Simulation summary

With r2SCAN, we obtain for an O atom (bonded to 2 In and 2 Zn; 3.59 Å from the defect) at an O vacancy (charge 0; the missing O was bonded to 3 In and 1 Zn; nearest metals In at 1.7 Å, Zn at 2.0 Å, In at 2.5 Å, In at 2.9 Å and In at 2.9 Å) in low-density amorphous InGaZnO₄ (5.53 g/cm³) (remark: not checked against measurements; a learned potential made the glass; with the core hole its sign may differ) an initial-state O 1s core-level binding energy shift relative to the O average in the defect-free film of -0.07 eV and a defect-induced initial-state shift in the O 1s binding energy of the same atom of -0.44 eV.